Formula & Theory & Result \\
\hline
In substituting for Si in plane 2 (site 2, 4 Si neighbors) at the a-Ti$_{0.33}$Si$_{0.67}$/Si interface, sample 3 & PET-MAD (a learned potential, unrelaxed) & segregation energy from the bulk -0.111 eV \\
P for Ge in plane 2 (site 3, with 2 Ge and 2 Si as neighbours) at a contact of amorphous Ti0.50(Si,Ge)0.50 on Si0.5Ge0.5, wide sample 1 & r2SCAN (VASP, relaxed) & segregation energy from the bulk -1.05 eV; shift of the electron barrier -0.154 eV; volume added by the dopant -2.20 Å³ \\
Sb substituting for Si in plane 1 (site 1, 4 Si neighbors) at the a-Ti$_{0.50}$Si$_{0.50}$/Si interface, sample 22 & PET-MAD (a learned potential, unrelaxed) & segregation energy from the bulk 0.0132 eV \\
C substituting for Si in plane 3 (site 4, 4 Si neighbors) at the a-Ti$_{0.50}$Si$_{0.50}$/Si interface, sample 14 & r2SCAN (VASP, relaxed) & segregation energy from the bulk -0.155 eV; shift of the electron barrier 0.0853 eV; volume added by the dopant -17.7 Å³ \\
P substituting for Ge in plane 3 (site 1, 4 Ge neighbors) at the a-Ni$_{0.50}$Ge$_{0.50}$/Ge interface, sample 3 & r2SCAN (VASP, relaxed) & segregation energy from the bulk -0.499 eV; shift of the electron barrier -0.557 eV; volume added by the dopant -1.62 Å³ \\
sulfur impurity replacing germanium at site 15, surrounded by 5 Ti and 1 Ge, inside the amorphous Ti$_{0.50}$(Si,Ge)0.50 film contacting Si$_{0.5}$Ge$_{0.5}$ (wide sample 7) & HSE06 + SOC & segregation energy from the bulk -3.33 eV; shift of the electron barrier -0.0367 eV \\
Sb for Si in the film (site 9, with 3 Ti, 3 Ge and 1 Si as neighbours) at a contact of amorphous Ti0.50(Si,Ge)0.50 on Si0.5Ge0.5, sample 7 & PET-MAD (a learned potential, unrelaxed) & segregation energy from the bulk -0.17 eV \\
B_Si in the film at the a-Ti$_{0.33}$(Si,Ge)0.67/Si$_{0.5}$Ge$_{0.5}$ interface (sample 4, site 7, neighbors: 4 Ti, 2 Ge, 2 Si) & HSE06 (our DFT code, unrelaxed) & segregation energy from the bulk -0.655 eV; shift of the electron barrier 0.0197 eV \\
In for Si in plane 2 (site 2, with 2 Ge and 2 Si as neighbours) at a contact of amorphous Ni0.50(Si,Ge)0.50 on Si0.5Ge0.5, sample 1 & HSE06 + SOC & segregation energy from the bulk -0.713 eV; shift of the electron barrier 0.298 eV \\
As for Ge in the film (site 3, with 1 Ti and 3 Si as neighbours) at a contact of amorphous Ti0.50(Si,Ge)0.50 on Si0.5Ge0.5, sample 7 & PET-MAD (a learned potential, unrelaxed) & segregation energy from the bulk -0.487 eV \\
Ga_i in the a-Ti$_{0.50}$(Si,Ge)0.50 layer of a contact to Si$_{0.5}$Ge$_{0.5}$ (site 1, coordination 3 Ge + 2 Si, sample #15) & PET-MAD (a learned potential, unrelaxed) & segregation energy from the bulk 0.815 eV \\
wide sample 1 of the Si$_{0.5}$Ge$_{0.5}$/amorphous Ti$_{0.50}$(Si,Ge)0.50 interface with In in place of Si at site 1 of layer 3 (surrounded by 2 Ge and 2 Si) & HSE06 + SOC & segregation energy from the bulk -0.329 eV; shift of the electron barrier 0.294 eV \\
Sb for Si in plane 3 (site 1, with 4 Si as neighbours) at a contact of amorphous Ni0.50Si0.50 on Si, sample 3 & PET-MAD (a learned potential, unrelaxed) & segregation energy from the bulk -0.0319 eV \\
As-for-Si substitution in layer 1 of a-Ti$_{0.50}$Si$_{0.50}$/Si interface sample 11 (site 1, NN: 3 Ti + 3 Si) & r2SCAN (VASP, relaxed, force limit: 0.01) & segregation energy from the bulk -0.848 eV; shift of the electron barrier -0.00619 eV; volume added by the dopant 0.156 Å³ \\
B in a void of the film (site 3, with 1 Si as neighbours) at a contact of amorphous Ti0.33Si0.67 on Si, sample 4 & r2SCAN (VASP, relaxed) & segregation energy from the bulk -0.486 eV; shift of the electron barrier -0.04 eV; volume added by the dopant 7.26 Å³ \\
S substituting for Si in plane 2 (site 1, 4 Si neighbors) at the a-Ti$_{0.50}$Si$_{0.50}$/Si interface, sample 14 & r2SCAN (VASP, unrelaxed) & segregation energy from the bulk -1.39 eV; shift of the electron barrier -0.305 eV \\
Ga for Si in plane 2 (site 1, with 4 Si as neighbours) at a contact of amorphous Ti0.50Si0.50 on Si, sample 23 & HSE06 + SOC & segregation energy from the bulk -0.618 eV; shift of the electron barrier 0.284 eV \\
P for Si in plane 2 (site 2, with 2 Ti and 3 Si as neighbours) at a contact of amorphous Ti0.50Si0.50 on Si, sample 14 & r2SCAN (our DFT code, on VASP's structure) & segregation energy from the bulk -0.544 eV; shift of the electron barrier -0.103 eV \\
As substituting for Ge in plane 3 (site 1, 4 Ge neighbors) at the a-Ti$_{0.50}$Ge$_{0.50}$/Ge interface, sample 2 & HSE06 (VASP, unrelaxed) & segregation energy from the bulk -0.513 eV; shift of the electron barrier -0.612 eV \\
Sn_Si in the film at the a-Ti$_{0.50}$Si$_{0.50}$/Si interface (sample 15, site 7, neighbors: 7 Ti, 1 Si) & r2SCAN (VASP, relaxed) & segregation energy from the bulk -0.238 eV; shift of the electron barrier -0.015 eV; volume added by the dopant 3.16 Å³ \\
Se-for-Si substitution in layer 1 of a-Ti$_{0.50}$Si$_{0.50}$/Si interface sample 14 (site 2, NN: 4 Ti + 3 Si) & PET-MAD (a learned potential, unrelaxed) & segregation energy from the bulk -1.19 eV \\
a-Ti$_{0.50}$(Si,Ge)0.50/Si$_{0.5}$Ge$_{0.5}$ interface with Se replacing Ge at site 1 of the amorphous film (3 Ti and 3 Ge neighbours, sample 2) & r2SCAN (VASP, relaxed) & segregation energy from the bulk -2.49 eV; shift of the electron barrier 0.0331 eV; volume added by the dopant 1.04 Å³ \\
Se for Si in plane 3 (site 3, with 4 Si as neighbours) at a contact of amorphous Co0.50Si0.50 on Si, sample 2 & r2SCAN (VASP, relaxed) & segregation energy from the bulk -0.79 eV; shift of the electron barrier -1.00 eV; volume added by the dopant 5.43 Å³ \\